First-principles data

HF attack on a GeF3-OGe(OH)3 cluster representing GeO2 with Ge–O bond rupture in aqueous medium, 3 additional explicit H₂O, etchant at 1 mol L⁻¹, associative reaction path by PBE0-D3(BJ)/SMD//B3LYP-D4 (remark: this method missed its lab check; in ωB97M-V/SMD it lies below a neighboring minimum, so is no barrier from that side) -> Gibbs energy of the third transition state relative to the separated reactants (H transfer, 25 °C) -43.5 kJ/mol, Gibbs energy of the fourth transition state relative to the separated reactants (H transfer, 25 °C) -37.9 kJ/mol
the aqueous cleavage of the W-O bond of WO2(OH)-OWO2OH (a cluster model of WO3) by H3PO4, 3 further explicit waters, etchant at 1 mol/L, a path on which the metal first binds the new group by ωB97M-V/SMD//B3LYP-D4 (remark: this method missed its lab check; no saddle was found, so a constrained structure stands in for it; in ωB97M-V/SMD it lies below a neighboring minimum, so is no barrier from that side; includes the metal's uptake of water; the metal may hold too few waters; forms with a further bridge, which can be much lower, were left out) -> Gibbs energy of the third transition state relative to the separated reactants (W-O breaks, 25 °C) 8.0 kJ/mol